Formula	Symmetry	System	Method	Remark	Result
Ba$_{3}$La$_{3}$YO$_{9}$	R3	-	AM05	doubtful: it includes the strain energy of another functional's geometry	E$_{f}$ -3.16 eV atom⁻¹
Hg$_{3}$ZnTe$_{4}$	R3m	(11-20) surface, 4.5 Å thick film	N12	-	ionisation energy 4.92 eV
Ag$_{2}$In	Pnma	(0 1 0) surface, 4.2 Å thick film	HISS	-	computed bandgap energy 0.00 eV
Ti$_{2}$AlC MAX phase	P6$_{3}$/mmc	oxygen substituting for carbon ($\mathrm{O_{C}}$), 1 in every 8 substituted	r2SCAN	-	electronic density of states near the Fermi level (within about 0.4 eV) 0.391 states/eV per atom
Na$_{2}$CdSiSe$_{4}$	I-42m	-	AM05	-	E$_{f}$ -0.81 eV atom⁻¹
Mg$_{3}$Cd$_{3}$STe$_{5}$	P3m1	neutral vacant cadmium site ($\mathrm{Va_{Cd}}$) (next to 4 Te), supercell of 48 atoms	r2SCAN	-	mean outward displacement of first-shell atoms from the defect site -0.240 Å; largest host-atom relaxation distance 0.327 Å
Cr$_{4}$Fe$_{5}$	I4/mmm	vanadium substituting for chromium, 1 in every 12 substituted	r2SCAN	doubtful	a-axis length 8.593 Å; unit cell dimension c 2.912 Å; average bond length at the dopant site (14 nearest neighbors) 2.654 Å; change in cell volume per atom 4.226 %
MgVO$_{3}$	Cmcm	(1 1 0) surface, 18.6 Å thick film	r2SCAN	-	EA 3.11 eV
Cd$_{2}$HfSnO$_{6}$	R3	indium substituting for tin ($\mathrm{In_{Sn}}$), 1 in every 4 substituted	r2SCAN	doubtful: the moment doesn't fit the electron count, so bands are partly filled on this k-mesh	net spin magnetization integrated over the cell 0.876 μB; highest spin magnetic moment among all atomic sites 0.066 μB
Rb2TeN2	C2/c	O substituting for N, 1 in 12	r2SCAN	-	net spin magnetization integrated over the cell 1 μB; highest spin magnetic moment among all atomic sites 0.345 μB
Li$_{4}$Sr$_{4}$BiSb$_{3}$	I4mm	-	r2SCAN	-	E$_{f}$ -1.10 eV atom⁻¹
NbVI6	P-31m	neutral V interstitial, 24-atom cell	PBEsol+DMFT	-	largest paramagnetic-state d-shell local moment at long times 3.006 μB; largest instantaneous d-electron local moment 3.096 μB
Nb$_{5}$CrRuPd	Pmm2	-	PBEsol	-	theoretical density 9.374 g/cm^3; average nearest-neighbor distance ⟨d$_{NN}$⟩ 2.562 Å; a-axis length 5.058 Å; b-axis lattice constant 5.058 Å; unit cell dimension c 5.013 Å; average bond length from Cr to its 14 closest atoms 2.926 Å
Mn$_{4}$AlGe	Pmc2$_{1}$	neutral manganese on the aluminum site ($\mathrm{Mn_{Al}}$), supercell of 24 atoms	PBEsol	doubtful	electronic density of states near the Fermi level (within about 0.4 eV) 0.972 states/eV per atom; spin polarization ratio near the Fermi energy 11.92 %; net spin magnetization integrated over the cell 24.57 μB; highest spin magnetic moment among all atomic sites 2.273 μB
TiTa$_{2}$	I4/mmm	(1 1 0) surface, 13.9 Å thick film	TASK	-	work function 4.44 eV
B$_{3}$NPAs	Cm	-	PBEsol	-	lowest zone-center optical phonon frequency (negative if imaginary) 140.6 cm^-1